According to HSE06, a neutral Se-on-In antisite defect (Se_In) in a sheet of InSb₂Se (36-atom cell, from the pure elements) (remark: doubtful: it includes the strain energy of another functional's geometry) has a defect formation energy of 1.83 eV. At the r2SCAN+D3(BJ)-ATM level, a neutral Ti-on-Sr antisite defect (Ti_Sr) in RuTiSr₂O₆ (space group Fm3̄m, cubic) (40-atom cell, from the pure elements) (remark: doubtful: it includes the strain energy of another functional's geometry) shows a defect formation energy of 1.56 eV. At the PBEsol level, a neutral Pd vacancy (V_Pd) in GaPd₂Ba (space group Pmmn, orthorhombic) (32-atom cell, from the pure elements) shows a defect formation energy of 1.25 eV. At the optB88-vdW level, a neutral Sb-on-Nb antisite in Nb3Sb (space group Pm-3n) (32-atom cell, Sb-rich) (remark: doubtful: it includes the strain energy of another functional's geometry) shows a defect formation energy of 2.40 eV. According to HSE06, a neutral W-on-Ti antisite defect (W_Ti) (14-fold site) in W₅V₅Ti₂ (space group P3m1, trigonal) (36-atom cell, from the pure elements) (remark: doubtful: it includes the strain energy of another functional's geometry) has a defect formation energy of -0.43 eV. According to vdW-DF-cx, a neutral Au vacancy (V_Au) in Bi₂AuY (space group P4/mmm, tetragonal) (32-atom cell, from the pure elements) (remark: doubtful: it includes the strain energy of another functional's geometry) has a defect formation energy of 0.63 eV. At the r²SCAN level, a neutral Ni vacancy (site 4 of 5) in Mn2FePdNi8 (space group Amm2) (24-atom cell, from the pure elements) shows a defect formation energy of 2.05 eV. At the r²SCAN level, a neutral N vacancy (V_N) (next to 1 Al, 2 Ga and 1 In) in Al₂Ga₃InN₆ (space group P2, monoclinic) (24-atom cell, from the pure elements) shows a defect formation energy of 3.68 eV. According to SevenNet-0 (machine-learned potential), a neutral I interstitial (Iᵢ) in Pb₂InI₅ (space group Fmmm, orthorhombic) (32-atom cell, from the pure elements) has a defect formation energy of 0.55 eV. According to r²SCAN, a neutral Ga vacancy (V_Ga) (site 2 of 2) in GaInSb₂ (space group C222, orthorhombic) (36-atom cell, from the pure elements) has a defect formation energy of 0.32 eV. At the r2SCAN+SOC level, a neutral Ti-on-W antisite defect (Ti_W) (next to 2 Ti and 6 W) in W₅Ti₃ (space group C2/m, monoclinic) (24-atom cell, Ti-rich) (remark: doubtful: it includes the strain energy of another functional's geometry) shows a defect formation energy of 0.10 eV. According to PET-OMat-S (machine-learned potential), a neutral Fe vacancy (V_Fe) (site 3 of 3) in Pt₃Fe₅ (space group Cmmm, orthorhombic) (32-atom cell, Pt-rich) has a defect formation energy of 1.16 eV. At the PBEsol level, a neutral Sn vacancy (V_Sn) in SnCrO₂ (space group P6₃/mmc, hexagonal) (32-atom cell, from the pure elements) shows a defect formation energy of 0.53 eV. At the HSE06 level, a neutral Li vacancy (V_Li) in AlPtHfLi (space group F4̄3m, cubic) (32-atom cell, from the pure elements) (remark: doubtful: it includes the strain energy of another functional's geometry) shows a defect formation energy of 1.09 eV. At the HSE06 level, a neutral C interstitial in Sc2HfB6 (space group P6/mmm) (27-atom cell, from the pure elements) (remark: doubtful: it includes the strain energy of another functional's geometry) shows a defect formation energy of 3.62 eV. According to LDA, a neutral Zn-on-Cu antisite (4-fold site) in Cu5ZnO8 (space group F-43m) (28-atom cell, from the pure elements) (remark: doubtful: it includes the strain energy of another functional's geometry) has a defect formation energy of -1.67 eV. According to MACE-MPA-0 (machine-learned potential), a neutral Sc vacancy (V_Sc) in Pd₅ScTe (space group P4/mmm, tetragonal) (28-atom cell, from the pure elements) has a defect formation energy of 4.45 eV. At the PBEsol level, a neutral H interstitial defect (Hᵢ) in CoRuTa₂Si₂ (space group R3̄m, rhombohedral) (24-atom cell, from the pure elements) shows a defect formation energy of -0.21 eV. At the LDA level, a neutral Se vacancy (V_Se) (site 2 of 2) in Pb₃SSe₂ (space group P2₁/m, monoclinic) (24-atom cell, from the pure elements) shows a defect formation energy of 2.42 eV. According to PET-MAD-S 1.6 (machine-learned potential), a neutral In vacancy (site 1 of 5) in In5Al2P4Sb3 (space group Cm) (42-atom cell, from the pure elements) has a defect formation energy of 1.95 eV. According to r²SCAN, a neutral Hf-on-Pt antisite defect (Hf_Pt) (next to 12 Pt) in Pt₇Hf (space group C2/m, monoclinic) (32-atom cell, Pt-rich) (remark: doubtful) has a defect formation energy of 1.01 eV. According to PBEsol, a neutral Sb vacancy (V_Sb) (site 1 of 4) in AlGa₄InSb₆ (space group Cm, monoclinic) (36-atom cell, from the pure elements) (remark: doubtful) has a defect formation energy of 2.23 eV. At the r²SCAN level, a neutral In interstitial (Inᵢ) in In₂La₆C (space group Fm3̄m, cubic) (36-atom cell, from the pure elements) (remark: doubtful) shows a defect formation energy of 0.45 eV. At the SCAN level, a neutral Si-on-Sn antisite defect (Si_Sn) (next to 4 Si) in Sn₂Ge₃Si₇ (space group Pm, monoclinic) (24-atom cell, from the pure elements) (remark: doubtful: it includes the strain energy of another functional's geometry) shows a defect formation energy of -0.33 eV.